First-principles data

rhombohedral calcium nitride chloride (space group R-3m), applied [1-100]–[11-20] shear of +3% by DFT-PBEsol (remark: doubtful) -> hole mass (harmonic mean over directions) 2.173 m_e
orthorhombic Cs4Li2PBi (space group Amm2) by DFT (LDA) (remark: doubtful) -> hole mass (harmonic mean over directions) 1.122 m_e